Simulation summary

| Crystal | Space group | Case | Functional | Remark | Result |
|---|---|---|---|---|---|
| (100)-oriented monoclinic Ga3PAs2 surface | C2 | 11.8 Å thick film | HSE06 | - | VBM depth below vacuum 5.47 eV |
| Er2O2Se | P-3m1 | - | r2SCAN-L | - | density of states N(E) averaged over approximately EF ± 0.2 eV 2.037 states/eV per atom; spin polarization P close to the Fermi level -95.30 %; maximum site-projected spin moment 2.790 μ_B |
| tetragonal magnesium gallium selenide | P-42m | - | PBEsol | - | average volume per atom 24.8 Å3/atom |
| Mg3Pt12Bi | P4/mmm | neutral Pt vacancy (site 5 of 5), 32-atom cell, from the pure elements | PBEsol | - | defect formation energy 0.82 eV |
| Mg2ScPd | Cmcm | - | LAK | - | density of states N(E) averaged over approximately EF ± 0.4 eV 0.568 states/eV per atom |
| monoclinic Y3Co2Al9 | C2/m | neutral antisite Co on the Y sublattice (17-fold site), 28-atom supercell | r2SCAN | - | density of states N(E) averaged over approximately EF ± 0.4 eV 0.531 states/eV per atom |
| inverse spinel diiron nickel tetraoxide | Imma | neutral missing Fe atom (4-fold site), 28-atom supercell | r2SCAN | - | net spin magnetisation per cell 39.97 μ_B; maximum site-projected spin moment 3.915 μ_B |
| PuOCl | P4/nmm | (100) surface, 9.8 Å film | HISS | - | magnetic moment per atom 1.67 μ_B/atom |
| cubic IrSn2 | Fm-3m | In at the Sn position, substituted fraction x = 1/16 | r2SCAN | - | ΔE_sub -0.04 eV |
| (110)-oriented cubic Ti2CrCo surface | Fm-3m | 8.4 Å thick film | PBEsol | - | γ_surf 2.55 J/m² |
| (11-20)-oriented trigonal CoAuIn surface | P3m1 | 6.7 Å thick film | HSEsol | - | calculated energy band gap 0.00 eV |
| tetragonal Ga3Bi | P4mm | Sb at the Bi position, substituted fraction x = 1/8 | r2SCAN+SOC | - | density of states N(E) averaged over approximately EF ± 0.4 eV 0.425 states/eV per atom |
| (010)-oriented monoclinic Ti4CuSi4 surface | C2/m | 7.2 Å thick film | PBEsol | - | γ_surf 2.60 J/m² |
| hexagonal tripotassium phosphide | P63/mmc | - | r2SCAN | - | average volume per atom 34.5 Å3/atom |
| TaSnSSe3 | Pm | sheet, 4 layers | HSE06+D3(BJ) | - | calculated energy band gap 0.00 eV |
| tetragonal Zr3GeO8 | I-42m | La at the Zr position (4-fold site), substituted fraction x = 1/6 | PBEsol | - | net spin magnetisation per cell 0.978 μ_B; maximum site-projected spin moment 0.100 μ_B |
| hexagonal Ti2PBi | P63/mmc | C at the P position, substituted fraction x = 1/8 | r2SCAN | - | density of states N(E) averaged over approximately EF ± 0.4 eV 0.566 states/eV per atom |
| tetragonal Ni4Zn | I4/m | - | HSE06 | - | density of states N(E) averaged over approximately EF ± 0.2 eV 0.402 states/eV per atom; spin polarization P close to the Fermi level -45.32 %; maximum site-projected spin moment 0.751 μ_B |
| (11-20)-oriented trigonal V2PdAgS4 surface | P-3m1 | 6.2 Å thick film | PET-OMat-S (machine-learned potential) | - | γ_surf 0.89 J/m² |
| trigonal BiSF | P3m1 | isolated sheet, 2-layer stack | LDA | - | cleavage energy 0.43 J/m² |
| monoclinic PTe | C2/m | - | r2SCAN+D3(BJ) | - | calculated energy band gap 0.00 eV |
| (110)-oriented tetragonal W3Cr2 surface | P4/mmm | 4.3 Å thick film | r2SCAN+rVV10 | doubtful: it includes the strain energy of another functional's geometry | γ_surf 3.66 J/m² |
| Cr2AlB2 | Cmmm | V substituting for Cr, 25% V | LDA | - | density of states N(E) averaged over approximately EF ± 0.4 eV 0.680 states/eV per atom |
| PdAgF4 | - | slab cut parallel to the (100) plane, ~11 Å slab cut parallel to the {110} planes of the tetragonal parent structure | HSE06 | - | density of states N(E) averaged over approximately EF ± 0.2 eV 0.117 states/eV per atom |
| Ti2NbSb | - | slab cut parallel to the (110) plane, roughly 10 angstroms thick, using the ordered phase's crystallographic axes, outermost antimony atoms replaced by bismuth | HSEsol | - | density of states N(E) averaged over approximately EF ± 0.2 eV 0.554 states/eV per atom |
| tetragonal La2Pd3AgP4 | P-4m2 | As at the P position (site 3 of 3), x_As = 12.5% | r2SCAN | - | density of states N(E) averaged over approximately EF ± 0.4 eV 0.305 states/eV per atom |
| monoclinic Cd3Mg3Se5Te | Cm | - | HSE06 | - | calculated energy band gap 2.09 eV |
| orthorhombic Pb4SnS3Se2 | Imm2 | - | HSE06 | - | calculated energy band gap 0.54 eV |
| cubic Zn2SeO3 | Pn-3m | - | LDA | - | density of states N(E) averaged over approximately EF ± 0.4 eV 0.812 states/eV per atom |
| rhombohedral Mg3Zn5O8 | R3m | Y at the Mg position (site 3 of 3), substituted fraction x = 1/9 | PBEsol | - | calculated maximum gap around the Fermi energy 0.690 eV; calculated energy separation between the highest filled and lowest empty states 0.000 eV |
| monoclinic Hf10PtSb5 | C2 | neutral missing Sb atom (next to 10 Hf), 32-atom supercell | r2SCAN+SOC | - | density of states N(E) averaged over approximately EF ± 0.4 eV 0.692 states/eV per atom |
| trigonal nickel(II) perrhenate | P-3m1 | isolated sheet, 1 monolayer | r2SCAN+rVV10 | - | VBM depth below vacuum 8.10 eV |